Ni2AgRb3F9 in C2/m, monoclinic
functional: r2SCAN+U
E_hull: 8 meV atom⁻¹
volumetric mass density: 4.98 g/cm³